DFT results

Formula; Space group; System; Method; Remark; Ionisation energy [eV]; lab value
rhombohedral Sn3S4Se2; R3, rhombohedral; two-dimensional crystal, 2 layers; MS-PBEl; doubtful; 6.21; -
triclinic H2InPO5; P-1, triclinic; (1 0 0) surface, 10.4 Å film; HSE06 hybrid DFT; -; 7.76; -
ZnO; I4cm; (110) surface, 9.0 Å film; HSE06 hybrid DFT; -; 6.87; ZnO (P63mc): ionisation energy = 7.92 eV
monoclinic zirconium selenide ZrSe3; P21/m, monoclinic; two-dimensional crystal, 2 layers; rev-vdW-DF2; -; 5.40; -
orthorhombic rubidium potassium sulfide RbKS; Pnma, orthorhombic; (0 0 1) surface, 9.4 Å film; GGA-PBEsol; -; 2.94; -
trigonal Pb6Se5Te; P-3m1, trigonal; (10-10) surface, 3.8 Å film; MS0; -; 4.54; -
RaZnPF; P4/nmm; (101) surface, 7.6 Å film; HSE06 hybrid DFT; -; 4.45; -
magnesium titanium oxide MgTi3O6; -; (11-20) thin film, about 8 Å thick (on the ordered crystal's own axes), with N for the outermost O; HSE06 hybrid DFT; -; 6.72; -
P4N6O; Pnnm; (010) surface, 6.9 Å film; HISS; -; 8.01; -
rhombohedral CaMgSbI; R-3m, rhombohedral; two-dimensional crystal, 2 layers; rMS-RPBEl; -; 5.15; -
tetragonal cesium platinum hydride Cs2PtH4; P42/mnm, tetragonal; (1 0 0) surface, 9.1 Å film; vdW-DF3-opt1; -; 4.43; -
rhombohedral CdHgSeTe; R3m, rhombohedral; (11-20) surface, 4.5 Å film; GGA-PBEsol; -; 5.34; -